Computed values

We ran DFT-PBEsol on the (001) surface of TiMoSi4 (P2/c) (5.9 Å film) and found that its density of states N(E) averaged over approximately E_F ± 0.2 eV is 0.567 states/eV per atom.
When the (010) surface of CaPtGa (Pnma) (6.6 Å film) is calculated with PET-OMat-S (machine-learned potential), the surface energy per unit area is 0.9 J/m².
When substitutional aluminum on the tin site (Al_Sn) in ordered Sn0.5Ge0.5N (Ima2) (1 in 8) is calculated with MACE-MPA-0+D3(BJ) (machine-learned potential), the substitution energy E_sub is -1.3 eV.
When Na2LiSbO4 (P-6m2) is calculated with DFT-PBEsol, the enthalpy of formation is -1.3 eV atom⁻¹.
When InAlO3 (P63/mmc) is calculated with r²SCAN+D3(BJ), the calculated widest gap in the density of states around E_F is 3.092 eV and the calculated E_LUMO − E_HOMO is 3.092 eV.
We ran MACE-MPA-0 (machine-learned potential) on Ti2VW3N6 (Imm2) and found that its enthalpy of formation is -0.8 eV atom⁻¹.
We ran WC on Ga3Al3As3Sb2P (P31m) and found that its enthalpy of formation is -0.3 eV atom⁻¹.
When B substituting for Si (site 1 of 2) in Sn3GeSi2N8 (Pm) (1 in 4) is calculated with DFT (LDA), the calculated widest gap in the density of states around E_F is 1.533 eV and the calculated E_LUMO − E_HOMO is 0.000 eV.